Computed values

AlTe (C2/m) (on the lattice of GaTe) was studied in r²SCAN+D3(BJ), where its mean distance to the nearest neighbour equals 2.595 Å and its mean distance from the Al site to its 4 nearest neighbours equals 2.634 Å. Within HSE, InLaTeSe (Pm) (on the lattice of LaAlTeSe) is found to have a mean distance to the nearest neighbour of 2.851 Å and a mean distance from the In site to its 3 nearest neighbours of 2.820 Å. Within r²SCAN+rVV10, SiS$_{2}$ (P2$_{1}$/c) (on the lattice of GeS2) is found to have a mean distance to the nearest neighbour of 2.141 Å and a mean distance from the Si site to its 4 nearest neighbours of 2.147 Å. Within HSE, Al$_{3}$N$_{2}$P (Cmc2$_{1}$) (on the lattice of Ga3N2P) is found to have a mean distance to the nearest neighbour of 2.022 Å and a mean distance from the Al site to its first shell of neighbours of 1.962 Å. Within GGA-PBEsol, InScNa$_{2}$Cl$_{6}$ (R3) (+2.25% uniaxial strain along [1-100], other dimensions held) is found to have a mean distance to the nearest neighbour of 2.607 Å, a shortest distance from Na to its first shell of neighbours of 2.728 Å and a longest distance from Na to its first shell of neighbours of 3.030 Å. Within HSE, HgCd$_{2}$Mg$_{3}$Te$_{6}$ (Cm) (+3% uniaxial strain along [100], other dimensions held) is found to have a mean distance to the nearest neighbour of 2.833 Å, a shortest distance from Te to its first shell of neighbours of 2.816 Å and a longest distance from Te to its first shell of neighbours of 2.884 Å. RuSe$_{4}$ (C2/m) (+3% biaxial strain in the (001) plane, other dimensions held) was studied in r²SCAN+rVV10, where its mean distance to the nearest neighbour equals 2.450 Å, its shortest distance from Se to its first shell of neighbours equals 2.434 Å and its longest distance from Se to its first shell of neighbours equals 2.591 Å. Within HSE, Ca4Bi2O (I4/mmm) (+2.4% shear strain between [001] and [100]) is found to have a mean distance to the nearest neighbour of 2.718 Å, a shortest distance from Bi to its first shell of neighbours of 3.249 Å and a longest distance from Bi to its first shell of neighbours of 3.381 Å. Within HSE06+D3, GeH$_{3}$Cl (Cmc2$_{1}$) (on the lattice of SiH3Cl) is found to have a mean distance to the nearest neighbour of 1.651 Å and a mean distance from the Ge site to its 3 nearest neighbours of 1.515 Å. Within r²SCAN, Zn$_{2}$HgBe$_{2}$Se$_{5}$ (R3m) (+1.5% uniaxial strain along [11-20], other dimensions held) is found to have a mean distance to the nearest neighbour of 2.358 Å, a shortest distance from Hg to its first shell of neighbours of 2.610 Å and a longest distance from Hg to its first shell of neighbours of 2.629 Å. Within HSE, SrWO4 (I41/amd) (on the lattice of BaWO4) is found to have a mean distance to the nearest neighbour of 1.941 Å and a mean distance from the Sr site to its 8 nearest neighbours of 2.784 Å. Within GGA-PBEsol, GdAgGe (P63/mmc) (on the lattice of GdCuGe) is found to have a mean distance to the nearest neighbour of 2.633 Å and a mean distance from the Ag site to its 3 nearest neighbours of 2.421 Å.